We ran DFT-PBEsol on the (0001) facet of Ir1 Ni3 Pt3 [R-3] (8.6 Å film) and found that its surface energy σ is 1.99 J/m2. We ran DFT-PBEsol on the (110) facet of Fe1 In1 Rh2 [Fm-3m] (6.5 Å film) and found that its surface energy σ is 1.75 J/m2. We ran MACE-MPA-0+D3(BJ) (machine-learned potential) on the (010) facet of As1 In2 P1 [Pmc2_1] (14.6 Å film) and found that its surface energy σ is 0.64 J/m2. We ran DFT-r2SCAN on the (100) facet of Mo3 Ti2 [C2/m] (19.0 Å film) and found that its surface energy σ is 2.42 J/m2.